Calculated properties

According to DFT-PBEsol, Sn4Ge2SeS5 (Cm) has a maximum zone-centre vibrational frequency of the computational cell of 236.9 1/cm and a mixing energy relative to Sn2GeSe3 and Sn2GeS3 in the P3m1 structure of 1.679 meV/atom.